First-principles data

[RPBE+D4] Ru diffusion along the coincidence interface of Cu(111) with two sheets of graphene, 12:13 interface supercell, layers twisted by 16.1°, graphene lattice strained -1.5% and -1.5% (remark: the same calculation in r2SCAN missed its lab check; an idealized interface; its electronic state is unsure; its dispersion energy is unsure): energy of the Ru interstitial or interstitialcy above the most stable state of Ru there = 1.41 eV